{"formula": "Ti2Si3C5", "sg": "P3m1", "xc": "SevenNet-0 (machine-learned potential)", "lowest zone-center optical phonon frequency (negative if imaginary) [cm-1]": 64.58}
{"formula": "Al8Ni3Ti", "sg": "C222", "xc": "EAM (force field)", "remark": "doubtful: it relaxed to a cell whose proportions differ from the given one's by over 8%", "lowest zone-center optical phonon frequency (negative if imaginary) [cm-1]": -52.57}
{"formula": "BaSrZr2O6", "sg": "Fm-3m", "xc": "DFT-r2SCAN", "lowest zone-center optical phonon frequency (negative if imaginary) [cm-1]": -138.1}
{"formula": "Sc3InAl2N6", "sg": "Amm2", "xc": "PET-MAD-S 1.6 (machine-learned potential)", "lowest zone-center optical phonon frequency (negative if imaginary) [cm-1]": -228.5}
{"formula": "ordered Cd0.5Hg0.5S", "sg": "P3m1", "case": "(10-10) biaxial strain, ε = +1.6%", "xc": "DFT (LDA)", "lowest zone-center optical phonon frequency (negative if imaginary) [cm-1]": 30.59}
{"formula": "AlBN2", "sg": "R3m", "case": "(0001) biaxial strain, ε = +1%", "xc": "DFT-PBE", "lowest zone-center optical phonon frequency (negative if imaginary) [cm-1]": 303.8}
{"formula": "Zn4HgS3Se2", "sg": "R3m", "xc": "Stillinger-Weber (force field)", "lowest zone-center optical phonon frequency (negative if imaginary) [cm-1]": 38.61}
{"formula": "antimony telluride", "sg": "R-3m", "case": "(0001) biaxial strain, ε = +0.5%", "xc": "PET-MAD-S 1.6+D3(BJ) (machine-learned potential)", "lowest zone-center optical phonon frequency (negative if imaginary) [cm-1]": 50.49}